Computed values

| Compound | Symmetry | Theory | Result |
|---|---|---|---|
| orthorhombic Y4PdAu3 | Pmm2, No. 25 | r²SCAN | ε2 at 0.5 eV excluding the intraband (Drude) term 70; ε2 at 0.75 eV excluding the intraband (Drude) term 57; ε2 at 1 eV excluding the intraband (Drude) term 39; ε2 at 1.25 eV excluding the intraband (Drude) term 29; ε2 at 1.5 eV excluding the intraband (Drude) term 20; ε2 at 2 eV excluding the intraband (Drude) term 11 |
| Hf5Ru6Al | Immm | r²SCAN | ε2 at 3 eV excluding the intraband (Drude) term 18; ε2 at 5 eV excluding the intraband (Drude) term 15 |
| tetragonal SrMgGe | P4/nmm, No. 129 | r²SCAN | ε2 at 0.5 eV excluding the intraband (Drude) term 3.6; ε2 at 0.75 eV excluding the intraband (Drude) term 2.7; ε2 at 1 eV excluding the intraband (Drude) term 2.6; ε2 at 1.25 eV excluding the intraband (Drude) term 3.2; ε2 at 1.5 eV excluding the intraband (Drude) term 4.9; ε2 at 2 eV excluding the intraband (Drude) term 15 |
| ZrCuZn11 | C2/m | r²SCAN | ε2 at 3 eV excluding the intraband (Drude) term 27; ε2 at 5 eV excluding the intraband (Drude) term 5.9 |